Calculated properties

[r2SCAN-D4//ωB97X-D3(BJ)] gas-phase reaction HfCpCl3 + SiH(OSiH3)3 → HfHCpCl2 + SiCl(OSiH3)3, second reactant: a molecular model of a hydride; surface modeled: silica (remark: not checked against measurements): ΔH_r(T = 298 K) = 86.9 kJ mol⁻¹
[a collision-limit estimate on CCSD(T)//PBE0-D3(BJ)] gas-phase reaction MoO2I2 → MoOI2 + O (remark: not checked against measurements): upper bound on log10(k∞/s⁻¹) at 200 °C = -46.4, upper bound on log10(k∞/s⁻¹) at 300 °C = -35.2, upper bound on log10(k∞/s⁻¹) at 400 °C = -27.3
[transition-state theory with Eckart tunneling on CCSD(T)//ωB97X-D3(BJ)] protonolysis reaction MoF6(g) + HCl(g) → MoClF5(g) + HF(g) (remark: the same calculation in ωB97M-V missed its lab check on rates; part of the path wasn't followed, so the barrier may be higher; its basis overbinds saddles with such heavy atoms, so the barrier is probably too low): log10 rate constant (cm3 molecule-1 s-1, 100 °C, high-P limit) = -26.8, log10 rate constant (cm3 molecule-1 s-1, 200 °C, high-P limit) = -23.8, log10 rate constant (cm3 molecule-1 s-1, 300 °C, high-P limit) = -21.8, log10 rate constant (cm3 molecule-1 s-1, 400 °C, high-P limit) = -20.4
[hybrid DFT (HSE06)] wurtzite AlN with Lu on 41.7% of the cation sites, stress-free, one quasi-random Al28Lu20N48 cell, single domain (remark: the same calculation in r2SCAN+rVV10 missed its lab check): piezoelectric modulus d33 = 24.8 pm/V, piezoelectric modulus d31 = -9.9 pm/V, piezoelectric modulus d15 = -3.3 pm/V, film piezoelectric modulus d33,f under substrate clamping, along c = 11.84 pm/V
[rev-vdW-DF2//r2SCAN+rVV10] clean W(110), inhibitor layer of (dimethylamino)dimethyl(octyl)silane (bound by SiMe2(nOct)(NMe2) → SiC11H26N* + CH3*), in-plane cell area 1.48 nm² (remark: r2SCAN+rVV10 missed its lab check on layers' densities and losses; this form may be reached only by further steps): reaction energy per added molecule from 0 to 0.7 per nm² = -3.14 eV, reaction energy per added molecule from 0.7 to 1.3 per nm² = -2.47 eV, reaction energy per added molecule from 1.3 to 2 per nm² = -0.92 eV
[ωB97M-V/C-PCM//B3LYP-D4] the aqueous reaction HF + Si(NH2)3(OSiF3) → SiF4 + Si(OH)(NH2)3, undissociated molecules at 1 mol/L in pure water, no explicit solvent (remark: checked against only a few measurements): G(products) − G(reactants) at 25 °C = 0.9 kJ mol⁻¹
[DFT (r2SCAN)] zircon-type HfO4Si, migration of the tungsten interstitial, path: the lowest for long-range travel along one line, charge +2 (remark: the supercell may bias an open shell's anisotropy; not checked against measurements): diffusion barrier at -1.5% volume change under isotropic (hydrostatic) strain = 1.169 eV, diffusion barrier at +1.5% volume change under isotropic (hydrostatic) strain = 1.020 eV, hopping barrier for (001) biaxial strain of -2% = 1.383 eV, hopping barrier for (001) biaxial strain of +2% = 0.768 eV, activation energy for migration in the most favorable orientation, uniaxially stressed along [100] to -1% strain = 1.227 eV, activation energy for migration in the most favorable orientation, uniaxially stressed along [100] to +1% strain = 1.073 eV
[PBEsol ΔSCF on r2SCAN+rVV10 geometries] Si(100)-(2×1) with one NH2 and one H coadsorbed on each dimer in a non-alternating arrangement along the row, Al atom (bonded to 2 C and Cl, and to N of the surface) of intact adsorbed AlMe2Cl, coverage 0.85 × 10¹⁴ cm⁻² (remark: its lab check passed, but had no case like this; its calibration, in a metal, may not carry over): Al 2p3/2 core ionization energy (relative to the vacuum level of the surface with no adsorbate, calibrated using one experimental peak) = 77.22 eV
[r2SCAN-D4/SMD//B3LYP-D4 with no outer waters] [VO(O2)2(H2O)]⁻ + H2O2 = [VO(H2O2)(O2)2]⁻ + H2O (aqueous), ligand, in any protonation state: peroxide (remark: not checked against measurements, and ωB97M-V/SMD's mean absolute error on binding constants is 8.1 log units): logarithmic equilibrium constant log K at 25 °C = -3.4
[HSE06+D3(BJ)] an O vacancy near the interface of amorphous HfO2 on monolayer WSe2, 2.0 Å into the amorphous HfO2 from interface 1, total charge 0, reaction: the O vacancy + H2 → 2 H on its cations (remark: one path at one site in one model; the start was held apart, and is no minimum; the H2 is bound to the site; not checked against measurements): E_IS relative to neutral site + H2(g) = -0.19 eV
[r2SCAN ΔSCF on r2SCAN+rVV10 geometries] 0.5 ML O(3-fold hollow)/Mo(110)-(2×1), C atom (bonded to 3 H and Si; one of 3 alike) of intact adsorbed SiHMe3, coverage 0.89 × 10¹⁴ cm⁻² (remark: its lab check passed, but had no case like this; at best metastable, as a reacted form is lower; the hole is probably overscreened in this small cell): carbon 1s electron binding energy below the Fermi level after calibration against a single experimental peak = 284.23 eV
[DFT (r2SCAN)] non-crystalline In-Zn oxide of metal composition In:Zn = 1:5, Zn atom (bonded to 5 O; 3.68 Å from the defect) at an O vacancy (charge 0; the missing O was bonded to 4 Zn; nearest metals Zn at 1.5 Å, Zn at 1.8 Å, Zn at 2.0 Å, Zn at 2.4 Å and Zn at 3.2 Å) (remark: such values missed their lab check; a learned potential made the glass): electric quadrupole interaction constant C_Q(⁶⁷Zn) = -22.8 MHz, asymmetry η_Q of the quadrupole coupling tensor = 0.70
[HSE06 on r2SCAN+rVV10 geometries] self-standing TiO2(100) film of 6 cationic layers derived from the bulk brookite structure, hkl in the 9.2 × 5.4 × 5.1 Å cell setting, 1 HCl/28 Å² adsorbed on each face (remark: not checked against measurements; these methods wrongly put other TiO2 phases below rutile): 0 K formation energy E_f relative to bulk rutile (P42/mnm) and HCl(g) = 64.3 meV per cation, bulk energy of the corresponding polymorph with respect to rutile (P42/mnm) = -41.7 meV per cation
[B2GP-PLYP-D3(BJ)//ωB97X-D3(BJ)] gaseous Ni(OMe), name: methoxonickel (remark: not checked against measurements; spin-contaminated; an electronic state is unsure): vertical ionisation energy (VIE) = 7.81 eV, adiabatic ionization energy (AIE) = 7.61 eV, VEA = 1.12 eV
[HSE06 (partly with r2SCAN force constants) + T-matrix and Boltzmann transport] OZn, In_Zn, q = +1, defect density 1×10²⁰ cm⁻³, without phonon-carrier scattering (remark: the same calculation in r2SCAN missed its lab check on dopants that give free carriers; the defect's scattering is probably a little low): average phonon-defect relaxation rate 1/τ at 1.5 THz, force-constant change only = 0.47 ns⁻¹, average phonon-defect relaxation rate 1/τ at 2 THz, force-constant change only = 1.7 ns⁻¹, average phonon-defect relaxation rate 1/τ at 3 THz, force-constant change only = 22 ns⁻¹, average phonon-defect relaxation rate 1/τ at 4 THz, force-constant change only = 11 ns⁻¹
[hybrid DFT (HSE06)] RhGe (Pnma), r2SCAN structure, axes b < a < c: ballistic-limit conductance per cross-sectional area, current crossing the (111) plane = 0.656 ×10¹⁵ S/m²
[DFT (r2SCAN)] amorphous In-Ga-Zn-O (In:Ga:Zn = 5:1:3), O atom (bonded to 2 In and 2 Zn; 2.90 Å from the defect) at interstitial H (charge -1; as a hydroxyl; nearest metals Zn at 2.4 Å, In at 2.6 Å, Zn at 2.6 Å, In at 2.7 Å and Zn at 2.9 Å) (remark: not checked against measurements; a learned potential made the glass; it may ionize in a larger cell; metals trap two of the electrons, and in HSE06 such forms are almost never as stable as charge +1; includes a lasting rearrangement of the glass; without the cell's charged background, about 0.2 eV higher per unit of positive charge; with the core hole its sign may differ): O 1s binding energy shift in the initial-state approximation, relative to the O mean in the pristine film = 0.17 eV, O 1s binding energy shift without final-state effects, relative to the same atom in the absence of the defect = 0.36 eV
[ωB97M-V/SMD//B3LYP-D4] Ge–Si bond oxidation in Ge(SiH3)2(OH)-SiH3 (SiGe cluster model) by aqueous H2O2, with 3 extra water molecules treated explicitly, 1 mol L⁻¹ etchant, oxidation via a multistep mechanism (remark: this method missed its lab check): Gibbs free energy change from the separated reactants to the product complex at 25 °C = -424.0 kJ mol⁻¹
[DFT (r2SCAN)] W-terminated WC-type WC(0001) / fcc Cu(111) junction, bottom-to-top order, 3:4 surface-cell match, maximum strain 0.1%, 30° twist between close-packed rows of successive crystals (remark: this method missed its lab check; an idealized interface): work of adhesion between WC (bottom) and Cu (top) = 3.44 J m⁻²
[ωB97X-D3(BJ)] gaseous NFBr⁺, singlet, cation of: bromofluoronitrogen: vibrational wavenumber in the harmonic approximation (mode 1 out of 3, lowest first) = 430 cm^-1, vibrational wavenumber in the harmonic approximation (mode 2 out of 3, lowest first) = 847 cm^-1, vibrational wavenumber in the harmonic approximation (mode 3 out of 3, lowest first) = 1209 cm^-1
[ωB97M-V//r2SCAN+rVV10] atomic hydrogen on the bare InAs(110) surface, coverage of 0.64 × 10¹⁴ cm⁻² (remark: the same calculation in r2SCAN+rVV10 missed its lab check): energy of adsorption, negative when adsorption is favorable = -1.73 eV, E_ads (vs. ½ H2) = 0.63 eV
[BEEF-vdW on rev-vdW-DF2 geometries] clean Cu(111), ordered monolayer of the thiol C6H6S (R-SH → RS* + ½ H2, R = phenyl) (remark: this kind of calculation missed its lab check; without the metal adatoms that real thiolates bind): most favourable monolayer density in terms of energy per molecule (of 3.64, 4.55 and 5.21) = 3.64 molecules/nm²
[r2SCAN+rVV10] bare (0001) surface of α-Al2O3, ligand transfer O* + CF4 → O-CF3* + F*, which hands F to a top Al atom (originally bonded to 3 O), 1.37 nm² slab cell: F-Al separation at the saddle point (bond formed in the reaction) = 1.70 angstrom, C-O separation at the saddle point (bond formed in the reaction) = 2.64 angstrom, carbon-fluorine distance in the transition-state geometry, for the bond that breaks = 2.38 angstrom, lower bound on ν‡, the imaginary frequency at the saddle point = 172 cm^-1
[transition-state theory on optB88-vdW//r2SCAN+rVV10 (no better than guessing on published processes)] TiN(111), with a full layer of F in the places of the next N versus amorphous SiO2 with 4.1 OH per nm², initial uptake of tricarbonyl(trimethylenemethane)ruthenium after the inhibitor (dimethylamino)trimethylsilane (100 Pa; a layer with a one-molecule gap in each cell wherever it stays), partial pressure of the precursor: 10 Pa (remark: r2SCAN+rVV10 missed its lab check on sticking probabilities; first steps on ideal surfaces, not a film's selectivity; one patch of a glass that a learned potential made; the limits are for a further step that takes 1 s or no time; the reference surface relaxed to a lower form; the slab has a lower form; this approach missed its lab check on selectivity; uptake on F-covered TiN may be too high; uptake on SiO2 is rough): lower limit of log10 of the uptake rate on F-covered TiN over that on SiO2 (250 °C) = -2.2, upper limit of log10 of the uptake rate on F-covered TiN over that on SiO2 (250 °C) = -0.1